Simulation summary

Task: estimate the r2SCAN result for Zr3Ni4Ge2Si2 (space group Immm).
Answer: E_form -0.87 eV atom⁻¹

Q: What does PET-OMat-S (machine-learned potential) give for AlFe3GeSi (space group P4/mmm)?
A: The E_form is -0.29 eV atom⁻¹.

Q: What does rev-vdW-DF2 give for Al2SSe (space group R3m)?
A: The E_form is -0.86 eV atom⁻¹.

Q: What does PBEsol give for Ag6CdGe (space group P4/mmm)?
A: The E_form is 0.00 eV atom⁻¹.

Task: estimate the PBEsol result for Ga2LaLuNi4 (space group P-6m2).
Answer: E_form -0.53 eV atom⁻¹

Q: What does PBEsol give for Ag8CuBi3 (space group P3m1)?
A: The E_form is 0.21 eV atom⁻¹.

Q: What does MACE-MPA-0 (machine-learned potential) give for HgV (space group P2_1/m)?
A: The E_form is 0.24 eV atom⁻¹.

Task: estimate the PET-OMat-S (machine-learned potential) result for PbS5Sn4 (space group I4).
Answer: E_form -0.45 eV atom⁻¹

Task: estimate the PBEsol result for In2Pd (space group Fm-3m).
Answer: E_form -0.41 eV atom⁻¹

Q: What does rVV10 give for AgCuPdSn (space group Pmmm)?
A: The E_form is -0.11 eV atom⁻¹.

Task: estimate the vdW-DF-cx result for C2Mn4PSe (space group P-6m2) (remark: doubtful: it includes the strain energy of another functional's geometry).
Answer: E_form -0.12 eV atom⁻¹

Q: What does PET-OMat-S (machine-learned potential) give for MoNi3 (space group P6_3/mmc)?
A: The E_form is -0.02 eV atom⁻¹.

Task: estimate the r2SCAN result for BiNi4Sn3 (space group Cm).
Answer: E_form -0.16 eV atom⁻¹

Task: estimate the WC result for MgSeTe3Zn3 (space group Amm2) (remark: doubtful: it includes the strain energy of another functional's geometry).
Answer: E_form -0.45 eV atom⁻¹

Task: estimate the r2SCAN result for Ba2SiSSe3 (space group P21/m).
Answer: E_form -1.74 eV atom⁻¹

Task: estimate the PBEsol result for double perovskite BaMn2NdO6.
Answer: E_form -2.52 eV atom⁻¹

Q: What does LDA give for GaS4V (space group Pnc2) (remark: doubtful: it includes the strain energy of another functional's geometry)?
A: The E_form is -0.69 eV atom⁻¹.

Task: estimate the rev-vdW-DF2 result for HfIrCu (space group Cmcm).
Answer: E_form -0.64 eV atom⁻¹

Q: What does HSE06 give for N8Si5Sn (space group Pm)?
A: The E_form is -0.89 eV atom⁻¹.

Q: What does PBEsol give for AgCu2InSe4Ti (space group P-42m)?
A: The E_form is -0.43 eV atom⁻¹.

Q: What does HSE06 give for W2Ru5Co (space group Amm2)?
A: The E_form is 0.01 eV atom⁻¹.

Q: What does r2SCAN give for Cd2InLaSi (space group I4mm)?
A: The E_form is -0.36 eV atom⁻¹.

Q: What does LDA give for Se4SiZn2 (space group Fd-3m)?
A: The E_form is -0.34 eV atom⁻¹.

Task: estimate the HSE06 result for NbO2PSr (space group P4/mmm) (remark: doubtful: it includes the strain energy of another functional's geometry).
Answer: E_form -2.00 eV atom⁻¹

Task: estimate the r2SCAN result for Cm3CdO4 (space group R-3m).
Answer: E_form -2.42 eV atom⁻¹

Q: What does OFR2 give for Zn3Sb2 (space group P-3m1) (remark: doubtful: it includes the strain energy of another functional's geometry)?
A: The E_form is 0.05 eV atom⁻¹.
Measurements on Zn3Sb2 (phase not stated) find a formation enthalpy of -30.5 kJ/mol (298 K).

Task: estimate the r2SCAN result for As2CsMg3NZn (space group Pmm2).
Answer: E_form -0.53 eV atom⁻¹

Q: What does r2SCAN+rVV10 give for Pb2S7Zn5 (space group R3m)?
A: The E_form is -0.83 eV atom⁻¹.

Task: estimate the PBEsol result for Br5ClCs2Zr (space group I4mm).
Answer: E_form -1.89 eV atom⁻¹

Q: What does SevenNet-0 (machine-learned potential) give for Al2CHf6 (space group Fm-3m)?
A: The E_form is -0.47 eV atom⁻¹.

Task: estimate the WC result for NiYZn4 (space group F-43m).
Answer: E_form -0.20 eV atom⁻¹

Task: estimate the HSE06 result for AsP3Sb4Y8 (space group I4/mmm).
Answer: E_form -1.53 eV atom⁻¹